Calculated properties

At the r²SCAN level, Y6Ir5Al7 [P63/mcm] shows a PDOS(EF) of yttrium 4d orbitals per eV per atom of Y of 0.55, a PDOS(EF) of iridium 5d orbitals per eV per atom of Ir of 0.28 and a PDOS(EF) of aluminum 3p orbitals per eV per atom of Al of 0.37. According to r²SCAN, Sc2Pd2Ga [Immm] has a PDOS(EF) of scandium 3d orbitals per eV per atom of Sc of 0.74, a PDOS(EF) of palladium 4d orbitals per eV per atom of Pd of 0.19, a PDOS(EF) of gallium 4s orbitals per eV per atom of Ga of 0.024 and a PDOS(EF) of gallium 4p orbitals per eV per atom of Ga of 0.70. At the r²SCAN level, Rb3Na2GaF9 [P-3m1] shows a PDOS(EF) of gallium 4s orbitals per eV per atom of Ga of 0.00, a PDOS(EF) of gallium 4p orbitals per eV per atom of Ga of 0.00 and a PDOS(EF) of fluorine 2p orbitals per eV per atom of F of 0.43. According to r2SCAN+rVV10, Ni5SbTe2 [I4/mmm] has a PDOS(EF) of nickel 3d orbitals per eV per atom of Ni of 0.69, a PDOS(EF) of antimony 5s orbitals per eV per atom of Sb of 0.028, a PDOS(EF) of antimony 5p orbitals per eV per atom of Sb of 0.38, a PDOS(EF) of tellurium 5s orbitals per eV per atom of Te of 0.008 and a PDOS(EF) of tellurium 5p orbitals per eV per atom of Te of 0.47. At the r²SCAN level, YRhAl11 [C2/m] shows a PDOS(EF) of yttrium 4d orbitals per eV per atom of Y of 0.63, a PDOS(EF) of rhodium 4d orbitals per eV per atom of Rh of 0.38 and a PDOS(EF) of aluminum 3p orbitals per eV per atom of Al of 0.23. At the r²SCAN level, Mg4Co7P6 [Im-3m] shows a PDOS(EF) of cobalt 3d orbitals per eV per atom of Co of 0.53 and a PDOS(EF) of phosphorus 3p orbitals per eV per atom of P of 0.14. According to r²SCAN, SrLa2Ni2 [P4/mbm] has a PDOS(EF) of strontium 4d orbitals per eV per atom of Sr of 0.80, a PDOS(EF) of lanthanum 5d orbitals per eV per atom of La of 1.22, a PDOS(EF) of lanthanum 4f orbitals per eV per atom of La of 0.091 and a PDOS(EF) of nickel 3d orbitals per eV per atom of Ni of 0.32. According to r²SCAN, Ba3Rh2ZrO9 [P63/mmc] has a PDOS(EF) of barium 5d orbitals per eV per atom of Ba of 0.042, a PDOS(EF) of rhodium 4d orbitals per eV per atom of Rh of 0.97, a PDOS(EF) of zirconium 4d orbitals per eV per atom of Zr of 0.032 and a PDOS(EF) of oxygen 2p orbitals per eV per atom of O of 0.19. At the r²SCAN level, Hf4ZnC2 [Cmcm] shows a PDOS(EF) of hafnium 5d orbitals per eV per atom of Hf of 0.55, a PDOS(EF) of zinc 3d orbitals per eV per atom of Zn of 0.026 and a PDOS(EF) of carbon 2p orbitals per eV per atom of C of 0.092. At the r²SCAN level, SrIrO3 [R-3c] shows a PDOS(EF) of strontium 4d orbitals per eV per atom of Sr of 0.039, a PDOS(EF) of iridium 5d orbitals per eV per atom of Ir of 1.09 and a PDOS(EF) of oxygen 2p orbitals per eV per atom of O of 0.22. According to r²SCAN, Ge14Si17P [Pm] has a PDOS(EF) of germanium 4s orbitals per eV per atom of Ge of 0.029, a PDOS(EF) of germanium 4p orbitals per eV per atom of Ge of 0.047, a PDOS(EF) of silicon 3p orbitals per eV per atom of Si of 0.067 and a PDOS(EF) of phosphorus 3p orbitals per eV per atom of P of 0.15. At the r²SCAN level, La8CoNi2Ir [P2/m] shows a PDOS(EF) of lanthanum 5d orbitals per eV per atom of La of 0.77, a PDOS(EF) of lanthanum 4f orbitals per eV per atom of La of 0.072, a PDOS(EF) of cobalt 3d orbitals per eV per atom of Co of 0.24, a PDOS(EF) of nickel 3d orbitals per eV per atom of Ni of 0.17 and a PDOS(EF) of iridium 5d orbitals per eV per atom of Ir of 0.11.